Simulation summary

Substitutional B (B_Si) in silicon was studied in r2SCAN (remark: may be far off, from a poor partition), where its QTAIM charge of the B atom with the defect in the -1 charge state equals -1.29 e.

A B interstitial defect (B_i) in gallium nitride was studied in r2SCAN, where its QTAIM charge of the B atom with the defect in the +3 charge state equals 2.20 e, its QTAIM charge of the B atom with the defect in the +1 charge state equals 0.91 e, its QTAIM charge of the B atom with the defect in the 0 charge state equals 0.55 e and its QTAIM charge of the B atom with the defect in the -1 charge state equals 0.38 e.

Within r2SCAN, interstitial B in Si2CN4 (Aea2) is found to have a QTAIM charge of the B atom with the defect in the +3 charge state of 2.29 e, a QTAIM charge of the B atom with the defect in the +1 charge state of 2.19 e, a QTAIM charge of the B atom with the defect in the 0 charge state of 2.21 e, a QTAIM charge of the B atom with the defect in the -1 charge state of 2.10 e, a QTAIM charge of the B atom with the defect in the -2 charge state of 2.01 e and a QTAIM charge of the B atom with the defect in the -3 charge state of 1.84 e.

A B substitutional on N (B_N) in Al7InN8 (Cm) (ordered alloy, Wyckoff position 2a, coordinated by 4 Al at an average distance of 1.94 Å) was studied in r2SCAN, where its QTAIM charge of the B atom with the defect in the +4 charge state equals 0.79 e, its QTAIM charge of the B atom with the defect in the +1 charge state equals -1.74 e, its QTAIM charge of the B atom with the defect in the 0 charge state equals -2.32 e, its QTAIM charge of the B atom with the defect in the -1 charge state equals -2.88 e and its QTAIM charge of the B atom with the defect in the -2 charge state equals -3.40 e.

Within r2SCAN+rVV10, a B substitutional on Te (B_Te) in alpha-germanium telluride is found to have a QTAIM charge of the B atom with the defect in the -3 charge state of -0.81 e.

A B interstitial defect (B_i) in alpha-aluminum oxide (R-3c) was studied in r2SCAN (remark: this charge state isn't settled), where its QTAIM charge of the B atom with the defect in the +3 charge state equals 2.42 e, its QTAIM charge of the B atom with the defect in the +1 charge state equals 0.85 e, its QTAIM charge of the B atom with the defect in the -2 charge state equals -1.48 e and its QTAIM charge of the B atom with the defect in the -3 charge state equals -2.22 e.

A B substitutional on Cd (B_Cd) in zinc blende cadmium sulphide was studied in r2SCAN, where its QTAIM charge of the B atom with the defect in the +1 charge state equals 1.37 e.

B on Si's site in 3C-SiC (F-43m) was studied in r2SCAN, where its QTAIM charge of the B atom with the defect in the -1 charge state equals 1.77 e.